Calculated properties

DFT (PBEsol) run on rhombohedral Sr₂BN₂Cl [R3̄m] finished: electron effective mass = 0.41 m0
DFT (PBEsol) run on fluorite-type BaCl₂ (remark: doubtful) finished: electron effective mass = 0.39 m0